## bare Ru(0001) slab, surface Ru atom (bonded to H and 9 Ru; level with the adsorbate-free surface's top heavy atom) beside intact adsorbed AlEt3, θ = 0.99 nm⁻²
r2SCAN+rVV10 results
remark: partly dissociated, with a bond stretched by over 18%
d(Ru–H): 2.04 angstrom
minimum bond distance r_min(Ru–Ru): 2.57 angstrom
upper end of the Ru–Ru bond-length range: 2.73 angstrom

## splitting of surface-bound SiHN(C(CH3)(NCH3))(CH3) into surface-bound SiN(C(CH3)(NCH3))(CH3) and one hydrogen adatom on the (111) face of nickel
RPBE//rev-vdW-DF2 results
remark: not checked against measurements
reaction energy E_rxn, non-interacting separate adsorbates: -0.69 eV

## gas-phase dissociation MnCp(NH2)⁺ → Mn(NH2) + Cp⁺
ωB97M-V//ωB97X-D3(BJ) results
remark: not checked against measurements; a ground state's spin is unsure
dissociation energy (T = 0 K): 4.50 eV

## a-HfO2 with a surface OH coverage of 6.7 per nm², (cyclopentadienyl)tris(dimethylamido)hafnium adsorbed on a full inhibitor layer of HCOOH (bound by HCOOH + OH* → CHO2* + H2O; 6.7 per nm²), lateral cell area: 1.19 nm²
transition-state theory on rev-vdW-DF2//r2SCAN+rVV10 results
remark: not checked against measurements; one patch of a glass that a learned potential made; with estimated vibrations
k_B T² d ln k_des/dT for molecular desorption at 250 °C: 0.78 eV
decadic logarithm of the molecular desorption rate constant in s⁻¹ at 150 °C: 9.8
decadic logarithm of the molecular desorption rate constant in s⁻¹ at 250 °C: 11.6
decadic logarithm of the molecular desorption rate constant in s⁻¹ at 350 °C: 12.8